r2SCAN+rVV10 predicts that a Cl atom (bonded to Al of the surface) of reacted Si2Cl6 (split into Cl4Si2 (on Al and N) and 2 × Cl (on Al)) on bare AlN(10-10) (coverage 1.08 per nm²) (remark: other products may be lower) has a d(Cl–Al_surf) of 2.17 angstrom and a height z (z = 0 at the top heavy atom of the adsorbate-free surface) of 2.1 angstrom.